Computed values

W2N [I41/amd], free-standing 0.64 nm thick (100) film, 3 atomic layers by r²SCAN (remark: this method missed its lab check on elements' work functions) => WF 4.01 eV
clean (110) surface of molybdenum, band of the bend of CH bonded to two C and two Mo (mixed with the bend of CH bonded to two C and Mo; skeletal bend at CH bonded to two C and two Mo; the highest in wavenumber of 3 such; one mode per cell) at the reacting site after the step aniline → NHPh* + H* (aniline dissociates at a bond to H), lateral cell size 1.1 nm² by rev-vdW-DF2 (remark: such values missed their lab check in r2SCAN+rVV10; the product may have lower forms) => band position (harmonic approximation) 962 1/cm
aqueous cleavage of the Si-O bond of Si(CH₃)₂-O in the ring Si(CH₃)₂O(SiH₂O) (a cluster model of a low-k organosilicate) by OH⁻, explicit solvation by 3 extra waters, 1 molar etchant, direct channel, not via an adduct by r²SCAN-D4/SMD//B3LYP-D4 (remark: this method missed its lab check) => ΔG‡ at 25 °C (maximum rise in G from the reactants or any prior minimum) 35.6 kJ mol⁻¹, log10 k (Eyring, per bond, k in s⁻¹, 25 °C, 1 M etchant) 6.6
the aqueous cleavage of the Si-O bond of Si(OH)F2-OH by HF, 3 further explicit waters, etchant at 1 mol/L, associative path by PBE0-D3(BJ)/SMD//B3LYP-D4 (remark: this method missed its lab check; in ωB97M-V/SMD it lies below a neighboring minimum, so is no barrier from that side) => ΔG(separated reactants → TS2) at 25 °C (H transfer) 10.6 kJ mol⁻¹